First-principles data

LiTb2CuO2Se2 (space group P-4m2) was studied in r2SCAN, where its field gradient Vzz (Li) equals -0.006 ×10²¹ V/m², its field gradient's asymmetry (Li) equals 0.00, its quadrupole coupling size (Li) equals 0.0055 MHz, its highest NQR line (Li) equals 0.0028 MHz, its field gradient Vzz (Cu) equals -0.76 ×10²¹ V/m² and its field gradient's asymmetry (Cu) equals 0.00.

gallium selenide (Ga3Se4) (space group P-43m) was studied in r2SCAN+rVV10, where its reflectance (450 nm) equals 24 %, its reflectance (550 nm) equals 14 %, its reflectance (633 nm) equals 8 % and its reflectance (650 nm) equals 6 %.

Within r2SCAN+U, tantalum molybdenum oxide (TaMoO4) (space group I41md) is found to have a magnetisation of 0.17 T.

Within r2SCAN+rVV10 shifted to the HSE06 gap, rubidium scandium chloride (Rb3ScCl6) (space group Fm-3m) is found to have an onset of direct absorption at 10 per μm of 6.09 eV, a direct absorption at 589 nm of 0.00 per μm and an efficiency of an ideal solar cell 0.5 μm thick by direct absorption of 0.0 %.